* gallium dangling bond back-bonded to three nitrogen atoms near the interface of Si3N4 on polar GaN faces, 0.6 Å deep in GaN, interface 1, Ga-face (0001) GaN/Si3N4: HISS (remark: one site in one model; a metastable level in HSE06; the same calculation in HSE06 failed its lab check on Si and SiC) E(+1/0) − E_V, with E_V of GaN 3.12 eV
* a Ga vacancy near the interface of Al2O3 on GaN(0001), 0.8 Å into the GaN from interface 1, the Ga face, (0001), of GaN against Al2O3, at a site bonded to 3 N + 1 O: HSE06 hybrid DFT (remark: one site in one model; includes a wider rearrangement of the stack; not converged with the cell's size; this method missed its lab check) E(-2/-3) − E_V, with E_V of GaN 2.18 eV, E_CBM(GaN) − ε(-2/-3) 1.03 eV, (-2/-3) charge transition level above the VBM of amorphous Al2O3 2.60 eV, trap level (-2/-3) below E_C of a-Al2O3 2.84 eV
* N vacancy with added H near the interface of pseudomorphic Al0.25Ga0.75N on GaN(0001), 1.6 Å deep in GaN, interface 1, Ga-face (0001) GaN/Al0.25Ga0.75N: TASK (remark: one site in one model; the passivant doesn't stay bonded at the defect; the same calculation in HSE06 missed its lab check) E(+2/0) − E_V, with E_V of GaN 1.87 eV
* vacant N site near the interface of SiO2 on both polar faces of GaN, 3.9 Å deep in GaN from interface 1, the Ga-polar (0001) face of GaN in contact with SiO2, 4-fold Ga coordinated: r2SCAN meta-GGA (remark: one site in one model; the same calculation in HSE06 missed its lab check) E(+1/0) − E_V, with E_V of GaN 2.24 eV
* N vacancy near the heterointerface of Al0.5Ga0.5N grown pseudomorphically on GaN(0001), 1.0 Å into the Al0.5Ga0.5N from interface 1, the Ga-face (0001) of GaN against Al0.5Ga0.5N, site bonded to 1 Al + 3 Ga: HSE06 hybrid DFT (remark: one site in one model; one charge is only metastable; this method missed its lab check) E(0/-1) − E_V, with E_V of GaN 3.31 eV, E_CBM(GaN) − ε(0/-1) -0.09 eV, E(0/-1) − E_V, with E_V of Al0.5Ga0.5N 3.64 eV, E_CBM(Al0.5Ga0.5N) − ε(0/-1) 0.51 eV